DFT results

formula & symmetry & method & remark & E$_{form}$ [eV atom⁻¹] \\
\hline
CdGeMg & F$\bar{4}$3m & r²SCAN+D3(BJ)-ATM+SOC & - & -0.14 \\
AgMo & Pm$\bar{3}$m & r2SCAN meta-GGA & - & 1.05 \\
MgInSnP & P4mm & WC & doubtful: it includes the strain energy of another functional's geometry & -0.10 \\
K$_2$RbS$_6$Yb$_3$ & C2/m & r2SCAN meta-GGA & doubtful & -1.88 \\
MgCd2SSe2 & Imm2 & r2SCAN meta-GGA & - & -1.03 \\
NbIr2Cu3Al2 & P3m1 & DFT-LDA & doubtful: it includes the strain energy of another functional's geometry & -0.25 \\
Al$_2$Ca$_4$Cu$_5$Zn & Amm2 & DFT (PBEsol) & - & -0.21 \\
Ag$_5$Cu$_3$ & Amm2 & BEEF-vdW & doubtful: it includes the strain energy of another functional's geometry & 0.09 \\